Computed values

r2SCAN meta-GGA predicts that PrZn3MnN4 (P1) has an E_f of -0.45 eV atom⁻¹.
r²SCAN+rVV10 predicts that AlZn₃Sb₃ (C2, no. 5) (no spin) has an average volume per atom of 25.4 A^3/atom.